DFT results

r2SCAN+rVV10 gives triclinic CuH2C10O4F12 (P-1) a splitting between the top valence band and the next same-spin band of 0.42 eV and an absolute energy difference between the majority- and minority-spin VBMs of 0.31 eV.
r2SCAN+U predicts that cubic Cd6NiO8 (Fm-3m) has a me* of 0.23 m_e.
r²SCAN gives rhombohedral Na3In3GeO8 (R-3m) a minimum germanium–oxygen bond distance d_min of 1.94 Å, a minimum indium–oxygen bond distance d_min of 2.16 Å and a minimum sodium–oxygen bond distance d_min of 2.40 Å.
r²SCAN predicts that rhombohedral La2Zn15Al2 (R-3m) has a small-sphere absorption in water over the 400–700 nm range of 8.7 μm²/μm³ and a small-sphere absorption in water over the 700–1350 nm range of 3.0 μm²/μm³.